Calculated properties

Within MACE-MPA-0 (machine-learned potential), InAlNSb (P2221) is found to have a volume of 20.9 Å³ per atom.

BAlPSb (R3m) was studied in PET-MAD-S 1.6 (machine-learned potential), where its volume equals 19.5 Å³ per atom.

Nb2CoPd3 (C2) was studied in r2SCAN, where its volume equals 14.9 Å³ per atom.

Within PET-OMat-S+D3(BJ) (machine-learned potential), Sn3ZrO8 (Cm) is found to have a volume of 14.5 Å³ per atom.